First-principles data

r2SCAN+rVV10 gives a random alloy of Cd0.979Sr0.021S (P63mc) a heat of formation of -0.81 eV atom⁻¹.

r2SCAN with HSE06 band edges predicts that the $\mathrm{P_{S}}$ defect in zinc blende SZn (at the allowed chemical potentials that minimize its formation energy) has a formation energy for E$_{F}$ in the middle of the band gap of 0.64 eV.

r2SCAN+rVV10 gives SSe$_{5}$Sr$_{6}$ (10$\bar{1}$) (#12) (outermost layer SSe5Sr6, subsurface SSe5Sr6) a surface energy per unit area of 0.52 J/m^2.

r2SCAN with HSE06 band edges gives Pm on Sn's site in Be2Sn2As3P (C2) (remark: 4f levels left out) an ε(-/0) − E$_{v}$ of 0.03 eV and an E$_{c}$ − ε(-/0) of 1.33 eV.

DFT-r2SCAN gives the (100) surface of Hf2CuAu (P4mm) (ending in HfAu over HfCu) a vacuum work function of 3.68 eV.

DFT-r2SCAN gives the dilute limit of Ta doping in A15 GeNb$_{3}$ (#223) (remark: it replaces Ge; with a chemical potential of -1.53 eV for the replaced atom) an E$_{sol}$ relative to the pure solute element of -0.98 eV.

r2SCAN with HSE06 band edges gives Ti vacancy in Sm2Ti2O5S2 (I4/mmm) (remark: 4f levels left out) an ε(4-/3-) − E$_{v}$ of 0.37 eV and an E$_{c}$ − ε(4-/3-) of 1.61 eV.

DFT-HSE06 gives CuHfS$_{4}$Y (001) (#74) (outermost layer Cu, subsurface 2 S, from the bulk band edges) a VBM depth below vacuum of 5.70 eV.

DFT-r2SCAN gives GaSb$_{2}$Ti$_{5}$ (100) (#140) (outermost layer Ti, subsurface Sb) a tensile surface stress τ averaged over in-plane directions of 1.5 N/m.

DFT-HSE06 predicts that the (201) surface of K2Te3 (Pnma) (ending in 2 Te over Te, from the bulk band edges) has an electron affinity χ of 3.36 eV.

DFT-r2SCAN predicts that C$_{2}$La$_{2}$N$_{4}$O (20$\bar{1}$) (#15) (outermost layer La, subsurface N, from the bulk band edges) has a VBM depth below vacuum of 4.76 eV.

DFT-HSE06 gives the $\mathrm{Ni_{Lu}}$ defect in B$_{2}$BiLuO$_{6}$ (#148) an ε(0/+) − E$_{v}$ of 0.09 eV, an E$_{c}$ − ε(0/+) of 5.16 eV, an ε(-/0) − E$_{v}$ of 0.58 eV, an E$_{c}$ − ε(-/0) of 4.67 eV, an ε(3-/-) − E$_{v}$ of 4.41 eV and an E$_{c}$ − ε(3-/-) of 0.84 eV.

r2SCAN+rVV10 with HSE06 band edges predicts that the $\mathrm{Pt_{Mo}}$ defect in 2H-MoS$_{2}$ (#194) has a ZPL energy for electron capture by the 0 charge state of 0.75 eV, a lattice relaxation energy for electron capture by the 0 charge state of 0.15 eV, an average vibrational quantum for electron capture by a centre of charge 0 of 24 meV, a lower limit of the Huang-Rhys parameter for electron capture at q = 0 of 6.1, a classical nonradiative multiphonon (NMP) barrier for electron capture in charge state 0 of 0.62 eV and a free-to-bound emission peak (radiative electron capture, initial q = 0) of 0.61 eV.

r2SCAN with HSE06 band edges predicts that the $\mathrm{Cl_{O}}$ defect in orthorhombic CaO$_{3}$Sn (4c position, (x, y, z) = (0.46, 0.25, 0.6), growth chemical potentials minimizing the defect's E$_{form}$) (remark: further charges may be stable) has a formation energy for E$_{F}$ in the middle of the band gap of 1.49 eV.

DFT-r2SCAN predicts that a hole trapped by its own lattice distortion in AgBiCa$_{2}$S$_{4}$ (#42) has a self-trapping energy E$_{ST}$ of 0.04 eV, an energy level above the valence band maximum of 0.36 eV and a lattice deformation energy of 0.32 eV.

DFT-r2SCAN predicts that migration of the arsenic interstitial in rhombohedral AlLaO$_{3}$ (#167) (q=-1) (remark: r2SCAN's barrier changed by -0.35 eV from the smaller supercell to the larger, so it may not be converged in the cell's size) has a 3D migration barrier of 0.96 eV.